Computed values

When the (010) facet of Fe₂P₂O₇ (iron(II) pyrophosphate) in C2/m, monoclinic (12.0 Å film) is calculated with optB88-vdW, the electron affinity is 4.40 eV.
When neutral antisite zirconium on the titanium sublattice (site 3 of 5) in Ti₆Zr₂Si₇Ge in Cm, monoclinic (32-atom cell, from the pure elements) is calculated with r2SCAN, the defect formation energy is -0.29 eV.
We ran r2SCAN on a neutral aluminum monovacancy in Al₄SrBaO₈ in P-31m, trigonal (42-atom cell) and found that its theoretical widest DOS gap near the Fermi level EF is 3.703 eV and its theoretical energy gap between occupied and unoccupied states is 0.189 eV.
When a neutral cobalt monovacancy in Zn₂Co₂Ir₂TiHf in P-4m2, tetragonal (32-atom cell) is calculated with HSE06, the density of electronic states g(E) within roughly 0.4 eV on either side of the Fermi level is 0.231 states/eV per atom.
We ran PBEsol on CrV₂Ti in P4/mmm, tetragonal and found that its formation energy from the elements is 0.02 eV atom⁻¹.
We ran TM on a neutral nitrogen monovacancy in Zr₄Mg₂CN in P-3m1, trigonal (32-atom cell, from the pure elements) (remark: doubtful: it includes the strain energy of another functional's geometry) and found that its defect formation energy is 4.10 eV.
When the (110) surface of Au3In2Bi2 in C2/m (12.2 Å film) is calculated with mBEEF, the density of electronic states g(E) within roughly 0.2 eV on either side of the Fermi level is 0.395 states/eV per atom.
When δ-manganese(II) orthogermanate(010) surface (13.9 Å film) is calculated with HSE06 (remark: not the ground state), the γ_surf is 1.08 J m⁻².
When a neutral germanium monovacancy (3-fold site) in PdSr₂Ge₂ in C2/m, monoclinic (30-atom cell) is calculated with r2SCAN, the average outward breathing displacement of the defect's nearest neighbours is 0.185 Å and the maximum host-atom displacement Δr_max is 0.293 Å.
When InRuLa in P-62m, hexagonal is calculated with PET-OMAD-S (machine-learned potential), the Hill-averaged shear modulus GH is 15.58 GPa, the VRH Young's modulus is 44.29 GPa, the elastic stiffness c11 is 101.9 GPa, the elastic stiffness c12 is 91.29 GPa, the elastic stiffness c13 is 85.80 GPa and the elastic stiffness c33 is 118.5 GPa.
When Se substituting for S (1-fold site) in PbN2S2 in P212121 (1 in 16) is calculated with PET-MAD-S 1.6 (machine-learned potential) (remark: doubtful: it includes the strain energy of another functional's geometry), the energy of substitution is 0.21 eV.
When HgSb₂ in P-3m1, trigonal is calculated with BEEF-vdW, the density of electronic states g(E) within roughly 0.4 eV on either side of the Fermi level is 0.333 states/eV per atom.
When PoSbBr in P3m1, trigonal is calculated with TASK, the direction-averaged hole mass mh (harmonic mean) is 0.259 m_e.
When Bi substituting for Ge in chalcopyrite CdGeP2 in I-42d (1 in 10) is calculated with PBEsol0 (remark: doubtful), the theoretical widest DOS gap near the Fermi level EF is 0.999 eV. In the lab, undoped CdGeP2 (I-42d) shows a band gap of 1.8 eV.
We ran LDA on neutral antisite palladium on the selenium sublattice (3-fold site) in Pd₅Se₈ in I-4m2, tetragonal (26-atom cell) and found that its density of electronic states g(E) within roughly 0.4 eV on either side of the Fermi level is 0.476 states/eV per atom.
When the neutral oxygen self-interstitial in Mn₂RaO₃ in C2/m, monoclinic (36-atom cell) is calculated with HSE06, the maximum host-atom displacement Δr_max is 0.681 Å.
We ran TM on HgBaKSb(110) surface in F-43m, cubic (14.4 Å film) (remark: doubtful: it includes the strain energy of another functional's geometry) and found that its γ_surf is 0.44 J m⁻².
When a neutral N interstitial in Mg3Ir2PtIn3 in P-62m (27-atom cell, from the pure elements) is calculated with OFR2 (remark: doubtful: it includes the strain energy of another functional's geometry), the defect formation energy is 0.80 eV.
When Ag₃SiTe₄ in Pmn2₁, orthorhombic is calculated with r²SCAN+SOC, the density of electronic states g(E) within roughly 0.4 eV on either side of the Fermi level is 0.481 states/eV per atom.
When SnRu₆Hf₅ in Immm, orthorhombic is calculated with LAK (remark: doubtful: it includes the strain energy of another functional's geometry), the formation energy from the elements is -0.86 eV atom⁻¹.
We ran BEEF-vdW on InAu₄Sr in F-43m, cubic and found that its formation energy from the elements is -0.41 eV atom⁻¹.
When Ni₂TiHf(100) surface in P2₁/m, monoclinic (14.2 Å film) is calculated with r2SCAN, the E_vac − EF is 4.02 eV.
We ran PBEsol on the neutral osmium self-interstitial in Os₂YSi₂ in I4/mmm, tetragonal (25-atom cell, from the pure elements) and found that its defect formation energy is 4.12 eV.
When the (101) surface of Ti3MoRu2 in P4/mmm (11.6 Å film) is calculated with r2SCAN, the density of electronic states g(E) within roughly 0.2 eV on either side of the Fermi level is 0.604 states/eV per atom.